DFT results

Ti2SSe3 [#11] by LDA (remark: doubtful: it includes the strain energy of another functional's geometry) -> energy difference ΔE with respect to the Pmm2 ordered configuration -6.585 meV per atom
GaInPAs [#119] by optB88-vdW -> energy difference ΔE with respect to the Pmm2 ordered configuration 8.115 meV per atom
Mg2HgZnSeTe3 [#6] by mBEEF (remark: doubtful: it includes the strain energy of another functional's geometry) -> energy difference ΔE with respect to the Pmm2 ordered configuration -24.83 meV per atom
In4AsSb3 [#7] by TM (remark: doubtful: it includes the strain energy of another functional's geometry) -> energy difference ΔE with respect to the Pmm2 ordered configuration 0.069 meV per atom
In2GaBP4 [Amm2] by HSE06 -> energy difference ΔE with respect to the Pmm2 ordered configuration -21.12 meV per atom
CdHgSSe [#46] by PBE0 (remark: doubtful: it includes the strain energy of another functional's geometry) -> energy difference ΔE with respect to the Pmm2 ordered configuration -0.219 meV per atom
MnFe3B4 [#8] by HSE06 (remark: doubtful: it includes the strain energy of another functional's geometry) -> energy difference ΔE with respect to the Pmm2 ordered configuration 6.523 meV per atom
Mo3VS8 [#63] by r2SCAN+SOC (remark: doubtful: it includes the strain energy of another functional's geometry) -> energy difference ΔE with respect to the Pmm2 ordered configuration 2.492 meV per atom
PbSnTe2 [#47] by HSE06 -> energy difference ΔE with respect to the Pmm2 ordered configuration 0.327 meV per atom
AlGaSSe2 [#44] by SG4 -> energy difference ΔE with respect to the Pmm2 ordered configuration 0.477 meV per atom
Y2ScGaN4 [#47] by MACE-MPA-0 (machine-learned potential) -> energy difference ΔE with respect to the Pmm2 ordered configuration 54.84 meV per atom
Zn3HgSe4 [#42], Aem2 order by GGA-PBEsol -> energy difference ΔE with respect to the Pmm2 ordered configuration -2.873 meV per atom
MoSi3C4 [Fmm2], Aem2 order by vdW-DF2 (remark: doubtful: it includes the strain energy of another functional's geometry) -> energy difference ΔE with respect to the Pmm2 ordered configuration 52.36 meV per atom
TaNb3N4 [C2/c] by rev-vdW-DF2 (remark: doubtful: it includes the strain energy of another functional's geometry) -> energy difference ΔE with respect to the Pmm2 ordered configuration -1.738 meV per atom
InAl3As4 [Amm2] by r²SCAN -> energy difference ΔE with respect to the Pmm2 ordered configuration 8.446 meV per atom
In4N2PAs [#39] by PET-MAD-S 1.6 (machine-learned potential) -> energy difference ΔE with respect to the Pmm2 ordered configuration -60.32 meV per atom